Calculated properties

Crystal	Space group	Theory	Result
InSn2Sr2	P4/mnc	r2SCAN	5s-projected electron count per In site in the occupied bands 1.4; barycentre of the filled part of the In 5s band referenced to the Fermi energy -5.39 eV; 5p-projected electron count per In site in the occupied bands 2.3; barycentre of the filled part of the In 5p band referenced to the Fermi energy -2.48 eV; 5s-projected electron count per Sn site in the occupied bands 1.6; barycentre of the filled part of the Sn 5s band referenced to the Fermi energy -7.26 eV
Ta3Si	I-4	r2SCAN	average volume per atom 17 Å³ per atom